{"compound": "Ru", "space_group": "P63/mmc", "system": "Hf substituting for Ru at an ⟨a⟩-type edge dislocation on the prismatic plane, Burgers vector 1/3⟨11-20⟩, line along [0001], glide plane (1-100), one defect per 8.5 Å of line", "method": "PBEsol", "distance between Hf and its closest neighboring atom in the bulk [angstrom]": 2.69, "Löwdin atomic charge on Hf (bulk) [e]": -0.04}
{"compound": "Co", "space_group": "P63/mmc", "system": "Hf substituting for Co at the basal ⟨a⟩ edge dislocation, Burgers vector 1/3⟨11-20⟩, line along ⟨1-100⟩, glide plane (0001), one defect per 8.7 Å of line", "method": "RPBE", "nearest-neighbor distance of Hf at the dislocation core [angstrom]": 2.57, "Löwdin charge on Hf at the dislocation core [e]": -0.28, "local magnetic moment of Hf at the dislocation core (Hirshfeld partitioning) [μ_B]": 0.41, "distance r from the core center, most stable site [angstrom]": 2.2, "excess Voronoi cell volume at its preferred segregation site in the solute-free core [%]": 5.4}
{"compound": "Ta", "space_group": "Im-3m", "system": "Hf_Ta at the 1/2⟨111⟩ edge dislocation, Burgers vector 1/2⟨111⟩, line along ⟨112⟩, glide plane (110), one defect per 8.0 Å of line", "method": "PBEsol", "distance between Hf and its closest neighboring atom in the bulk [angstrom]": 2.89, "Löwdin atomic charge on Hf (bulk) [e]": -0.05}
{"compound": "Mo", "space_group": "Im-3m", "system": "Hf_Mo at the 1/2⟨111⟩ edge dislocation, Burgers vector 1/2⟨111⟩, line along ⟨112⟩, glide plane (110), one defect per 7.7 Å of line", "method": "PBEsol", "distance between Hf and its closest neighboring atom in the bulk [angstrom]": 2.75, "Löwdin atomic charge on Hf (bulk) [e]": -0.17}